DFT results

## diamond cubic Si (Fd-3m), Al on Si's site next to Au on Si's site, charge 0, spin 1, about C3v symmetry, nucleus: Si with 3 Si at 2.34 to 2.36 Å and 1 Au at 2.42 Å, 2.42 Å from the atom with the most spin, mean of 3 alike
DD-PBE0 on HSE06 geometries results
remark: the ground state is unsure; the isotropic part lacks core polarization
isotropic hyperfine interaction with the ²⁹Si nucleus: -29.2 MHz
anisotropic HF interaction constant b for ²⁹Si (defined by A∥ = a + 2b): -13.1 MHz

## 4H-CSi, Hg on the Si site, 4H polytype, charge +1, spin 3/2, on the hexagonal site of Si, about C3v symmetry, nucleus: Si with 4 C at 1.86 to 1.89 Å, 1.86 Å from the atom with the most spin, mean of 6 alike
r²SCAN on HSE06 geometries results
remark: the isotropic part lacks core polarization
isotropic hyperfine interaction with the ²⁹Si nucleus: 6.51 MHz
anisotropic HF interaction constant b for ²⁹Si (defined by A∥ = a + 2b): -0.36 MHz